clean Si(111)-2×2 with adatoms, reaction Si2H6(g) → Si2H5* + H* (dissociative adsorption; Si2H5 goes to the Si rest atom and H to the Si adatom) at an adatom and the nearest rest atom (bare Si and bare Si), 1.54 nm² cell
functional: r2SCAN+rVV10
ZPE(TS) − ZPE(adsorbed state): -0.08 eV
zero-point vibrational energy (ZPVE) correction to the TS energy, relative to the separated reactants: -0.05 eV
change in the pre-reaction adsorption energy on including ZPE: 0.03 eV
ΔZPE of reaction (separated reactants → product): 0.05 eV

amorphous SiO2 with 4.1 OH per nm², etch step (*O)3SiF + H2O(g) → (*O)2SiF(OH) + *OH (H2O breaking the Si-O back bond), at a site where one Si atom starts bonded to F at 1.58, O at 1.60, O at 1.61, O at 1.64 Å, 1.45 nm² cell
functional: r2SCAN+rVV10
remark: one patch of a glass that a learned potential made; one site of one small amorphous model; the reference surface relaxed to a lower form; the surface is metastable, as it has a lower form
ΔE_ZPE for the barrier measured from the adsorbed state: -0.04 eV
ZPE correction to E_TS (referenced to separated reactants): 0.07 eV
ZPE contribution to the adsorption energy of the unreacted adsorbed state: 0.11 eV
ΔZPE of reaction (separated reactants → product): 0.11 eV

otherwise H-covered Si(110), reaction AsH3(g) → AsH2* + H* (dissociative adsorption; AsH2 goes to the Si atom and H to the Ge atom) at two bonded surface atoms (bare Si and bare Ge), 1.25 nm² cell
functional: r2SCAN+rVV10
ZPE(TS) − ZPE(adsorbed state): -0.10 eV
zero-point vibrational energy (ZPVE) correction to the TS energy, relative to the separated reactants: -0.02 eV
change in the pre-reaction adsorption energy on including ZPE: 0.08 eV
ΔZPE of reaction (separated reactants → product): 0.07 eV